## SrPbAlGeO6 (#216)
r2SCAN+rVV10 results
remark: the magnetic order is undecided
total magnetic moment per atom: 0.05 μB per atom

## ScCr(BO3)2 (#148)
DFT (r2SCAN) results
remark: the magnetic order is undecided
total magnetic moment per atom: 0.30 μB per atom

## Lu2IBr5 (P4322)
DFT (r2SCAN) results
total magnetic moment per atom: 0.00 μB per atom

## monoclinic SiAs (C2/m)
r2SCAN+rVV10 results
total magnetic moment per atom: 0.00 μB per atom